Simulation summary

At the SOGGA level, a neutral vacant cadmium site (VCd) (site 2 of 2) in ordered Cd<sub>0.8</sub>Hg<sub>0.2</sub>Te [I-4m2] (pure-element reservoirs, 30-atom supercell) (remark: doubtful: it includes the strain energy of another functional's geometry) shows a formation energy of 2.7 eV.

At the PBEsol level, a neutral vacant tin site (VSn) (next to 4 Ge) in Sn<sub>3</sub>Ge<sub>8</sub>Si [Pmm2] (pure-element reservoirs, 24-atom supercell) shows a formation energy of 2.4 eV.